{"compound": "(111)-oriented cubic RuIr3 surface", "space_group": "Pm-3m", "system": "8.8 Å thick", "method": "TM", "remark": "doubtful", "DOS within ~0.2 eV of EF [states/eV per atom]": 1.119}
{"compound": "monoclinic ordered AgBr0.5Cl1.5", "space_group": "Pm", "system": "free-standing 2D crystal, number of layers: 3", "method": "rVV10", "calculated electronic band gap [eV]": 0.00}
{"compound": "cubic K2TaSnO6", "space_group": "Fm-3m", "system": "neutral interstitial O (O_i), 30-atom host supercell", "method": "SG4", "remark": "doubtful: the average over energy may be far from the value at the Fermi level itself, and can even change the other way", "DOS within ~0.4 eV of EF [states/eV per atom]": 0.527}
{"compound": "orthorhombic ordered K0.2Na0.8I", "space_group": "Immm", "method": "PET-OMat-S (machine-learned potential)", "formation energy per atom [eV per atom]": -1.41}
{"compound": "BaMgAg", "space_group": "Pnma", "system": "(001) surface, 13.5 Å film", "method": "HSE12s", "workfunction [eV]": 2.27}
{"compound": "orthorhombic Lu2AuCu", "space_group": "Pmc2_1", "method": "PET-OMat-S (machine-learned potential)", "cell volume per atom [Å³/atom]": 21.3}
{"compound": "(11-20)-oriented trigonal MgBe2P2 surface", "space_group": "P-3m1", "system": "7.3 Å thick", "method": "LAK", "ionization potential [eV]": 5.22}
{"compound": "Cs2PdH2", "space_group": "Pnnm", "system": "(001) surface, 16.3 Å film", "method": "HSE", "ionization potential [eV]": 3.24}
{"compound": "(11-20)-oriented rhombohedral ordered In0.25Al0.75P0.75Sb0.25 surface", "space_group": "R3m", "system": "8.1 Å thick", "method": "HSE", "CBM depth below vacuum [eV]": 3.96}
{"compound": "tetragonal TaTi2Mo5", "space_group": "P4_2/mmc", "method": "optB88-vdW", "remark": "doubtful: it includes the strain energy of another functional's geometry", "formation energy per atom [eV per atom]": -0.13}
{"compound": "(010)-oriented monoclinic HfNbNiSi2 surface", "space_group": "C2/m", "system": "5.7 Å thick", "method": "GGA-PBEsol", "surface energy [J/m2]": 2.65}
{"compound": "cubic V2Pd", "space_group": "Fd-3m", "system": "neutral vanadium vacancy (Vac_V), Pd-rich limit, 24-atom supercell", "method": "r²SCAN", "formation energy E_f [eV]": 0.60}
{"compound": "Ti4O", "space_group": "Pmmm", "system": "neutral Ti vacancy (site 2 of 6), 30-atom cell", "method": "GGA-PBEsol", "remark": "doubtful: the average over energy may be far from the value at the Fermi level itself, and can even change the other way", "DOS within ~0.4 eV of EF [states/eV per atom]": 0.811}
{"compound": "orthorhombic La2Ir3AgSb4", "space_group": "C222", "system": "Sn-on-Sb substitution (Sn_Sb) (site 3 of 3), sublattice concentration 1/12", "method": "r²SCAN-L", "DOS within ~0.4 eV of EF [states/eV per atom]": 0.491}
{"compound": "hexagonal SnSiCo6Ge4", "space_group": "P6/mmm", "method": "PET-OMat-S (machine-learned potential)", "formation energy per atom [eV per atom]": -0.21}
{"compound": "VIr", "space_group": "C2/m", "method": "r²SCAN", "calculated electronic band gap [eV]": 0.00}
{"compound": "Ir6NiGa5", "system": "(001)-cut slab, slab thickness ca. 13 Å, Miller indices {110} referred to the underlying cubic lattice", "method": "LDA", "DOS within ~0.2 eV of EF [states/eV per atom]": 0.671, "maximum site-projected spin moment [Bohr magnetons]": 0.003}
{"compound": "(11-20)-oriented hexagonal PtAu3 surface", "space_group": "P-6m2", "system": "5.6 Å thick", "method": "HISS", "calculated electronic band gap [eV]": 0.00}
{"compound": "monoclinic CuCrGeS4", "space_group": "C2/m", "system": "neutral S on the Ge site (S_Ge), 28-atom host supercell", "method": "PBEsol+U", "total spin magnetic moment of the cell [Bohr magnetons]": 0.000, "maximum site-projected spin moment [Bohr magnetons]": 3.127}
{"compound": "trigonal VMoP2", "space_group": "P-3m1", "system": "neutral P on the Mo site (P_Mo), 36-atom host supercell", "method": "TASK", "DOS within ~0.4 eV of EF [states/eV per atom]": 0.455}
{"compound": "Fe2Co2Al7", "space_group": "C2/m", "method": "EAM (force field)", "cell volume per atom [Å³/atom]": 15.1}
{"compound": "CaAg2Zn2", "space_group": "I4/mmm", "system": "(100) surface, 4.2 Å film", "method": "r²SCAN+D3(BJ)", "calculated electronic band gap [eV]": 0.00}
{"compound": "rhombohedral ordered CdAl0.5In1.5O4", "space_group": "R-3m", "method": "GGA-PBEsol", "cell volume per atom [Å³/atom]": 13.0}
{"compound": "orthorhombic La6HfSc2", "space_group": "Immm", "method": "MS0", "formation energy per atom [eV per atom]": 0.09}